With DFT (LDA), we obtain for antipolar orthorhombic (Pbca) ZrO2 with Si on 6.25% of the cation sites (clamped to the polar phase's (001) plane at +3% biaxial strain, in its own lowest orientation, one quasi-random Zr30Si2O64 cell) (remark: not checked against measurements) a calculated band gap Eg (counting any defect levels) of 3.45 eV.

Calculations on α-PbO2-type TiO2 with 4 In and 4 Ta both substituting for Ti per 8 formula units (minimum-energy configuration among those examined, no residual stress, sp. gr. P2/c) with HSE06 on r²SCAN+rVV10 geometries (remark: not checked against measurements; the α-PbO2-type cell's phonons weren't tested) yield a calculated band gap Eg of 5.46 eV.

With DFT (LDA), we obtain for Ti-site-substituted BaTiO3 in the perovskite structure (2 Sn per 8 f.u.) (one SQS realization, zero-stress geometry, s.g. Cm) (remark: not checked against measurements) a calculated band gap Eg of 2.36 eV.

With HSE06 on r²SCAN+rVV10 geometries, we obtain for Al0.83Sc0.17N in the flat-layer P6_3/mmc-type hexagonal structure (planarity imposed), 2.08% of cation sites occupied by Y (fully relaxed Al39Sc8YN48 supercell, one special quasi-random structure) (remark: this method missed its lab check) a calculated band gap Eg (counting any defect levels) of 3.44 eV.

With HSE06 on r²SCAN+rVV10 geometries, we obtain for α-PbO2-type TiO2 with 1 Hf substituted for Ti per 8 formula units (fully relaxed, space group C2) (remark: not checked against measurements; the α-PbO2-type cell's phonons weren't tested) a calculated band gap Eg of 4.37 eV.

Calculations on (Y, F) co-doped rutile TiO2 with 2 Y replacing Ti and 2 F replacing O in 8 formula units (energetically preferred among sampled configurations, mechanically free, P1 structure) with DD-PBE0 on r²SCAN+rVV10 geometries (remark: not checked against measurements; the rutile cell is partly reconstructed) yield a calculated band gap Eg of 4.47 eV.

With HSE06 on r²SCAN+rVV10 geometries, we obtain for antipolar orthorhombic (Pbca) Hf0.5Zr0.5O2 with Al on 12.5% of the cation sites, Ti on 6.25% of the cation sites and compensating vacancies on 3.12% of the O sites (stress-free, one quasi-random Hf13Zr13Al4Ti2O62 cell) (remark: not checked against measurements) a calculated band gap Eg (counting any defect levels) of 4.43 eV.

With HSE06 on r²SCAN+rVV10 geometries, we obtain for ZrO2:Ce (Pca2₁, Ce on 18.8% of cation sites) (stress-free, one SQS (Zr26Ce6O64), homogeneous switching, polar layers become spacers and spacers become polar) a calculated band gap Eg (at the transition state) of 3.96 eV.

Calculations on antipolar Pbca HfO2 with cation-site fractions of 12.5% V and 3.12% compensating vacancies (fully relaxed Hf27V4O64 supercell, one special quasi-random structure) with DFT (LDA) (remark: not checked against measurements) yield a calculated band gap Eg (counting any defect levels) of 1.60 eV.

Calculations on bilayer α-In2Se3 with AcBbA BcCaB stacking (tetrahedral sides facing each other) (εxx = εyy = +1%, atomic planes listed from the bottom, A/B/C for anions and a/b/c for cations) with rev-vdW-DF2 (remark: not checked against measurements; a layer's own planes slip at some shifts, so it may keep its form only by symmetry) yield a calculated band gap Eg of 0.44 eV.

Calculations on Ga-doped wurtzite AlN with Ga on 33.3% of cation sites (cell relaxed to zero stress, single Al32Ga16N48 SQS, lowest-energy polarization inversion path found with no imposed uniformity, 48 f.u.) with HSE06 on r²SCAN+rVV10 geometries yield a calculated band gap Eg (at the transition state) of 4.37 eV.

Calculations on C-substituted anatase TiO2 (1 C on Ti sites per 8 formula units) (fully relaxed, space group P1) with DD-PBE0 on r²SCAN+rVV10 geometries (remark: not checked against measurements) yield a calculated band gap Eg of 3.69 eV.

Calculations on the P21/c monoclinic phase of Hf0.5Zr0.5O2 with Y dopants at 18.8% of cation sites and charge-neutralizing O vacancies at 4.69% of sites (fully relaxed Hf13Zr13Y6O61 supercell, one special quasi-random structure) with DFT (PBEsol) (remark: not checked against measurements) yield a calculated band gap Eg (counting any defect levels) of 3.65 eV.

With r²SCAN+rVV10, we obtain for polar orthorhombic (Pca21) HfO2 with Ta on 12.5% of the cation sites and compensating vacancies on 3.12% of the cation sites (stress-free, one quasi-random Hf27Ta4O64 cell) (remark: not checked against measurements) a calculated band gap Eg (counting any defect levels) of 4.02 eV.

Calculations on parallel-stacked bilayer WS2 in AbA BcB registry (εxx = εyy = -2%, atomic planes listed from the bottom, A/B/C for anions and a/b/c for cations) with optB86b-vdW (remark: not checked against measurements) yield a calculated band gap Eg of 1.57 eV.

With HSE06 on r²SCAN+rVV10 geometries, we obtain for Ti-site-substituted CaTiO3 in the perovskite structure (2 Sn per 8 f.u.) (P21, one SQS, σij = 0) (remark: not checked against measurements) a calculated band gap Eg of 4.09 eV.